{"compound": "rutile TiO2 with 1 Ge for Ti in 8 formula units", "system": "(001) film at +2% biaxial strain, space group P1, the ideal rutile cell's axes a ≤ b", "method": "GGA-PBEsol", "remark": "not checked against measurements; functionals disagree on whether it's polar; the cell is polar, so this may be a frozen ferroelectric's response; undoped rutile TiO2 comes out much too soft; includes local shifts around the defects", "ionic polarization from formal charges [μC/cm²]": 2.3}
{"compound": "Si(001)-(2×1):H", "system": "reaction SnH4(g) + H* → SnH3* + H2(g) (exchange with a surface group; the molecule's Sn atom gives one of its own H atoms to the leaving group, and takes the surface's) at a surface Si atom, surface supercell of 2.36 nm²", "method": "transition-state theory on ωB97M-V//r2SCAN+rVV10", "remark": "not checked against measurements", "log10 of the rate constant of crossing the barrier in s⁻¹ (from the adsorbed state, 800 °C)": 3.6}
{"compound": "Cu2LiSi", "space_group": "Fm-3m", "method": "HSE", "remark": "not checked against measurements", "Fermi surface area summed over both spins [Å⁻²]": 33.6, "mean Fermi velocity [×10⁵ m/s]": 13.1, "density of states at the Fermi level [states/(eV atom)]": 0.186}
{"compound": "the second intermediate in the aqueous cleavage of the Sn-O bond of Sn(CH3)(OH)2-OSn(OH)2CH3 (a cluster model of a tin-oxo resist) by H3PO4", "system": "3 further explicit waters, etchant at 1 mol/L, a path on which the metal first binds the new group; at this point: with the bond whole and a new group other than water on the metal", "method": "ωB97M-V/SMD//B3LYP-D4", "Sn-O Wiberg bond order (bond to the leaving group)": 0.48, "intrinsic atomic orbital charge on the central Sn [e]": 1.85, "intrinsic atomic orbital charge on the leaving O [e]": -0.85}
{"compound": "gaseous In(CH2tBu)(acac)(Me) (CH2tBu has SMILES CC(C)(C)[CH2-])", "system": "from the crystal with space group P21/c, 4 formula units per primitive cell", "method": "rev-vdW-DF2", "dipole moment [D]": 1.58, "mean In-O bond length [Å]": 2.201, "mean In-C bond length [Å]": 2.169}
{"compound": "gaseous SiCl3(OiPr)", "system": "name: trichloro(isopropoxy)silane", "method": "binary-encounter-Bethe (BEB) theory on Hartree-Fock orbitals with an ωB97M-V threshold", "remark": "not checked against measurements", "peak total electron-impact ionization cross section [Å²]": 20.2, "electron energy at the peak of the ionization cross section [eV]": 76}
{"compound": "OH-terminated α-cristobalite SiO2(101) (single silanols, 4.9 OH/nm²)", "system": "reaction O-H* + RuO4 → O-RuO3(OH)*, 1.63 nm² surface unit cell, gas-phase pressure of 10 Pa", "method": "transition-state theory on HSE06-D3(BJ)//r2SCAN+rVV10", "remark": "r2SCAN+rVV10 missed its lab check on sticking probabilities", "Arrhenius activation energy of the reaction from the adsorbed state (250 °C) [eV]": 1.32, "log10 of the rate constant of the reaction from the adsorbed state in s⁻¹ (250 °C)": -0.9, "log10 of the forward rate per site in s⁻¹, ignoring the reverse reaction (250 °C)": -8.4}
{"compound": "clean Mo(110)", "system": "tetrakis(dimethylamido)hafnium adsorbed on a full inhibitor layer of ethanol (bound by EtOH → C2H5O* + ½ H2; 5.9 per nm²), less one molecule per cell,, supercell area of 1.54 nm²", "method": "r2SCAN+rVV10", "remark": "not checked against measurements; the reference layer relaxed to a lower form", "molecular adsorption energy (negative if bound) [eV]": -0.66}